{"formula": "L10 NiCu", "sg": "P4/mmm", "case": "uniaxial strain ε = -1% along [110]", "xc": "PET-OMat-S (machine-learned potential)", "energy relative to the unstrained cell [meV/atom]": 0.319, "uniaxial stress, positive in tension [GPa]": -0.926}
{"formula": "CoCuSbP", "sg": "P3m1", "case": "+1% biaxial strain in the (11-20) plane", "xc": "SevenNet-0 (machine-learned potential)", "energy relative to the unstrained cell [meV/atom]": 1.229, "mean in-plane stress, positive in tension [GPa]": 1.207}
{"formula": "orthorhombic PtNi3Si4", "sg": "Pmc21", "case": "ε_biax = -1.5% in the (001) plane", "xc": "PET-MAD-S 1.6 (machine-learned potential)", "energy relative to the unstrained cell [meV/atom]": 4.019, "mean in-plane stress, positive in tension [GPa]": -3.421}
{"formula": "spinel ZnRh2O4", "case": "ε_biax = +1% in the (001) plane", "xc": "DFT (PBE)", "energy relative to the unstrained cell [meV/atom]": 1.479, "mean in-plane stress, positive in tension [GPa]": 2.264}
{"formula": "monoclinic ZnGeN2", "sg": "P21/c", "case": "uniaxial strain ε = +2% along [100]", "xc": "PET-MAD-S 1.6 (machine-learned potential)", "energy relative to the unstrained cell [meV/atom]": 2.800, "uniaxial stress, positive in tension [GPa]": 3.795}
{"formula": "hexagonal K5AgS3", "sg": "P-62m", "case": "ε_biax = -3% in the (0001) plane", "xc": "MACE-MPA-0 (machine-learned potential)", "energy relative to the unstrained cell [meV/atom]": 12.24, "mean in-plane stress, positive in tension [GPa]": -2.143}
{"formula": "monoclinic ordered W0.5Mo0.5SSe", "sg": "Pm", "case": "uniaxial strain ε = +1.5% along [100]", "xc": "SevenNet-l3i5+D3(BJ) (machine-learned potential)", "energy relative to the unstrained cell [meV/atom]": 1.718, "uniaxial stress, positive in tension [GPa]": 2.005}
{"formula": "tetragonal BaPbTi2O6", "sg": "I4mm", "case": "ε_biax = -1% in the (110) plane", "xc": "DFT (PBEsol)", "remark": "doubtful: it relaxed to a cell whose proportions differ from the given one's by over 8%", "energy relative to the unstrained cell [meV/atom]": 1.691, "mean in-plane stress, positive in tension [GPa]": -2.217}